Simulation summary

| Crystal | Symmetry | Case | Theory | Remark | Result |
|---|---|---|---|---|---|
| Ta | Im-3m | Sc on Ta's site at the top of the slip by 1/2[1-11] on (110) | RPBE on r²SCAN geometries | not checked against measurements | segregation energy at the site closest to the fault plane (negative = bound) -0.274 eV |
| the gas-phase reaction SiH3(NiPr2) + HF → SiH2F(NiPr2) + H2 | - | - | transition-state theory on PBE0-D3(BJ) | not checked against measurements; the barrier from the reactants' complex may be much higher | log10(k′/s⁻¹), with k′ the pseudo-first-order rate constant at 100 Pa co-reactant and 200 °C -8.5; log10(k′/s⁻¹), with k′ the pseudo-first-order rate constant at 100 Pa co-reactant and 300 °C -6.6; log10(k′/s⁻¹), with k′ the pseudo-first-order rate constant at 100 Pa co-reactant and 400 °C -5.3 |